vacuum-separated Hf0.5Zr0.5O2 (001) slab containing 6 cation planes and constructed from the non-centrosymmetric orthorhombic structure (space group Pca2_1), polar axis c, Hf and Zr in alternate planes, 1×2 cell, with 2 × (OH⁻ added on the positive face and H⁺ added on the negative face) per 53 Å² cell by LDA on r2SCAN+rVV10 geometries (remark: not checked against measurements; rough, as the bare film leaves this phase) → ΔE per surface charge pair added by H2O uptake, vs. the bare slab (negative if favorable) -1.589 eV
vacuum-separated ZrO2 (001) slab containing 6 cation planes and constructed from the non-centrosymmetric orthorhombic structure (space group Pca2_1), polar axis c, with 1 × (OH⁻ added on the positive face and H⁺ added on the negative face) per 27 Å² cell by r2SCAN+rVV10 (remark: not checked against measurements; rough, as the bare film leaves this phase) → ΔE per surface charge pair added by H2O uptake, vs. the bare slab (negative if favorable) -1.026 eV
free-standing HfO2 slab (parent phase: tetragonal P42/nmc, orientation: (101), cation layers: 3), indexed on a 3.6 × 3.6 × 5.2 Å cell, with 4 × (O replaced by 2 F) on each face per 45 Å² cell by r2SCAN on r2SCAN+rVV10 geometries (remark: not checked against measurements; the bare film is only metastable; it may have no barrier to the lower form; only metastable) → energy of the exchange reaction between the bare film and HF, evolving H2O, per O replaced by 2 F (negative if exothermic) -1.460 eV